Simulation summary

optB86b-vdW on r2SCAN geometries run on Ti2AlN in P63/mmc, Sb migration by the vacancy mechanism, on Al's site, paired with a vacancy of Al (remark: the same calculation in r2SCAN missed its lab check) finished: Q at fixed vacancy concentration = 0.37 eV
RPBE on r2SCAN geometries run on OsAl in Pm-3m, Ga migration by the vacancy mechanism, on Os's site, paired with a vacancy of Os (remark: the same calculation in r2SCAN missed its lab check; an upper bound) finished: Q at fixed vacancy concentration = 2.65 eV